Within RPBE, a substitutional Hf dopant in gold (remark: the same calculation in PBEsol missed its lab check) is found to have a principal value of the isotropic elastic dipole tensor, P (positive = expansive) of 1.8 eV.
Within r2SCAN, F at the Σ5 [001] symmetric tilt grain boundary with (210) boundary plane in fcc Ir (sitting substitutionally on Ir positions, solute excess counted as 6.05 solute atoms per nm²) (remark: the solute changed the boundary's structure) is found to have a closest F-Ir approach of 2.09 angstrom, a fluorine solute charge by Bader partitioning of -0.67 e and a normal expansion relative to the clean grain boundary of -0.38 angstrom.